{"formula": "Ti6AlCdP", "sg": "P-62c, No. 190", "xc": "r2SCAN meta-GGA", "density of states within about 0.4 eV of the Fermi level [states/eV per atom]": 1.014, "energy of mixing from Ti6Cd2P and Ti6Al2P in the P-62m structure [meV/atom]": 13.13}
{"formula": "Zr2AuAg", "sg": "P4/mmm, No. 123", "case": "neutral C interstitial, simulation box of 32 atoms", "xc": "MS1", "density of states within about 0.4 eV of the Fermi level [states/eV per atom]": 0.942}
{"formula": "D022 NbPd3", "case": "Al atom occupying a Pd lattice site (site 2 of 2), site fraction 1/27", "xc": "GGA-PBEsol", "density of states within about 0.4 eV of the Fermi level [states/eV per atom]": 0.536}
{"formula": "niggliite (PtSn)", "xc": "v2-sregTM", "density of states within about 0.4 eV of the Fermi level [states/eV per atom]": 0.371}